According to r2SCAN+SOC, the (100) surface of CuAgMg (P4/nmm, no. 129) (7.6 Å slab) has a DOS near EF (about ±0.2 eV) of 0.326 states/eV per atom.
According to HSE06, Ga substituting for Si in Mg2SiO4 (Cmc21) (1 in 6) has a calculated width of the largest electronic gap close to EF of 5.891 eV, a calculated highest occupied to lowest unoccupied eigenvalue gap of 0.054 eV, a total spin moment ms of the cell of 1 Bohr magnetons and a largest atomic spin magnetic moment of 0.197 Bohr magnetons. Measurements on undoped Mg2SiO4 (forsterite, Pnma) find a band gap of 8.8 eV.
At the PBEsol level, a neutral Si vacancy (site 9 of 9) in SnSi3 (Pm) (24-atom cell, Si-rich) shows a defect formation energy of 0.65 eV.
At the HSEsol level, a phosphorus substitutional on nitrogen (next to 3 Cr and 3 Ti) in ZrTi2CrN4 (R3m, no. 160) (substitution level 1/16) shows a total spin moment ms of the cell of 8.99 Bohr magnetons and a largest atomic spin magnetic moment of 2.500 Bohr magnetons.
According to r2SCAN+D3(BJ), a molybdenum substitutional on tungsten in WTaS2Se2 (P3m1, no. 156) (substitution level 1/4) has a substitution energy E_sub of -0.35 eV.
At the r2SCAN level, the (110) surface of In5NiRh4 (P4/mmm, no. 123) (8.8 Å slab) shows a surface energy σ of 1.21 J/m2.
According to r2SCAN, La4Sn2O (P21/m) has a DOS near EF (about ±0.4 eV) of 0.745 states/eV per atom.
At the r2SCAN level, a thin (10-10)-oriented layer of Ga2Ag2MgSr (approximately 12 Å thick) shows a vacuum work function of 4.20 eV.